Computed values

Calculations on gaseous Co(NH2)(iPr-amd)⁺ (quintet, cation of: amido(N,N'-diisopropylacetamidinato)cobalt) with B2GP-PLYP-D3(BJ)//ωB97X-D3(BJ) (remark: the singlet is spin-contaminated, so the true gap may differ much; a ground state's spin is unsure) yield a singlet–quintet electronic energy gap, E(singlet) − E(quintet) of 0.70 eV.